[DFT (r2SCAN)] Pd2CuAs [Fm-3m]: optical dielectric constant (real part, 633 nm) = 8.5, imaginary part of the dielectric function at 633 nm = 11
[DFT (r2SCAN)] CaPd6Sn4 [P-6m2]: optical dielectric constant (real part, 633 nm) = -0.92, imaginary part of the dielectric function at 633 nm = 17
[DFT (r2SCAN)] ScZnGe2 [I4/mmm]: optical dielectric constant (real part, 633 nm) = 2.7, imaginary part of the dielectric function at 633 nm = 25
[r²SCAN+rVV10] In3Te [P4/mmm]: optical dielectric constant (real part, 633 nm) = -19, imaginary part of the dielectric function at 633 nm = 35
[DFT (r2SCAN)] Hf2CuZn16 [R3m]: optical dielectric constant (real part, 633 nm) = 5.7, imaginary part of the dielectric function at 633 nm = 27
[DFT (r2SCAN)] Ti2RuZn [P4/mmm]: optical dielectric constant (real part, 633 nm) = 11, imaginary part of the dielectric function at 633 nm = 27
[DFT (r2SCAN)] Ca2FeAuN [P4/mmm]: optical dielectric constant (real part, 633 nm) = 6.4, imaginary part of the dielectric function at 633 nm = 12
[DFT (r2SCAN)] EuCdPb [P63mc]: optical dielectric constant (real part, 633 nm) = 16, imaginary part of the dielectric function at 633 nm = 38